[PBE] trigonal Se (P3221): lowest zone-center optical phonon frequency (negative if imaginary) = 91.33 1/cm
[PBE] hexagonal zirconium nitride (P6₃/mmc), [11̄00] axis strained by -3%, remaining dimensions unchanged: lowest zone-center optical phonon frequency (negative if imaginary) = 176.0 1/cm
[vdW-DF] B4 magnesium oxide, +3% (112̄0) biaxial strain, out-of-plane dimension fixed: lowest zone-center optical phonon frequency (negative if imaginary) = 190.2 1/cm
[r²SCAN] tetragonal indium aluminum arsenide In₂AlAs₃ (I4̄m2): lowest zone-center optical phonon frequency (negative if imaginary) = 55.17 1/cm
[PET-OMat-S (machine-learned potential)] hexagonal niobium arsenide Nb₅As₆ (P6₃/mcm): lowest zone-center optical phonon frequency (negative if imaginary) = -74.44 1/cm
[BLYP] hexagonal tungsten diboride (P6/mmm), keeping the MgB₂ lattice: lowest zone-center optical phonon frequency (negative if imaginary) = -33.93 1/cm
[PET-MAD-S 1.6 (machine-learned potential)] Si2GeSn (P-4m2): lowest zone-center optical phonon frequency (negative if imaginary) = 86.46 1/cm
[GFN1-xTB (tight binding)] orthorhombic SiGe (Pmma), [001] axis strained uniaxially by +2.4%: lowest zone-center optical phonon frequency (negative if imaginary) = 85.78 1/cm
[r2SCAN+rVV10] trigonal tellurium, (101̄0) plane strained biaxially by +1.5%: lowest zone-center optical phonon frequency (negative if imaginary) = 83.46 1/cm
[PET-OMat-S (machine-learned potential)] trigonal CSi₃ (P3m1): lowest zone-center optical phonon frequency (negative if imaginary) = 158.5 1/cm
[PBE] B3 zinc oxide, (111) plane strained biaxially by -2%: lowest zone-center optical phonon frequency (negative if imaginary) = 376.4 1/cm
[r²SCAN] SnPtSe4, sheet: lowest zone-center optical phonon frequency (negative if imaginary) = 84.00 1/cm
[PBE] δ-tungsten carbide, (0001) plane strained biaxially by +0.5%: lowest zone-center optical phonon frequency (negative if imaginary) = 558.8 1/cm
[PET-MAD-S 1.6 (machine-learned potential)] B2 NiAl (Pm-3m), -1.6% biaxial strain in the (110) plane: lowest zone-center optical phonon frequency (negative if imaginary) = 302.1 1/cm
[PET-OMat-S (machine-learned potential)] monoclinic rubidium potassium lutetium sulfide RbKLu₂S₄ (C2/m): lowest zone-center optical phonon frequency (negative if imaginary) = 70.11 1/cm
[PET-OMat-S (machine-learned potential)] Cd2SSe (P-4m2), -3% biaxial strain in the (001) plane: lowest zone-center optical phonon frequency (negative if imaginary) = 45.04 1/cm
[PBEsol] rhombohedral Au₃Zn intermetallic (R3̄m): lowest zone-center optical phonon frequency (negative if imaginary) = 46.37 1/cm
[PBE] tetragonal gallium aluminum phosphide GaAlP₂ (P4̄m2), [100] axis strained uniaxially by -0.8%: lowest zone-center optical phonon frequency (negative if imaginary) = 121.2 1/cm, mean electronic dielectric constant ε∞ = 9.316, mean long-wavelength refractive index = 3.052
[r²SCAN] rhombohedral indium aluminum oxide InAlO₃ (R32): lowest zone-center optical phonon frequency (negative if imaginary) = 155.2 1/cm
[PET-OMat-S (machine-learned potential)] NbNiCu2 (F-43m): lowest zone-center optical phonon frequency (negative if imaginary) = 151.1 1/cm
[PBEsol] rhombohedral magnesium zinc oxide MgZnO₂ (R3̄m), [0001] axis strained uniaxially by -0.75%: lowest zone-center optical phonon frequency (negative if imaginary) = 168.3 1/cm, mean electronic dielectric constant ε∞ = 4.023
[PBEsol] hcp Al (P63/mmc), -1% biaxial strain in the (0001) plane: lowest zone-center optical phonon frequency (negative if imaginary) = 133.7 1/cm
[r²SCAN] gamma-silicon nitride: lowest zone-center optical phonon frequency (negative if imaginary) = 318.8 1/cm
[PBEsol] trigonal Mg₄SnSiO₈ (P3m1): lowest zone-center optical phonon frequency (negative if imaginary) = 97.52 1/cm, mean electronic dielectric constant ε∞ = 3.242, mean long-wavelength refractive index = 1.801, birefringence (ne − no) = 0.064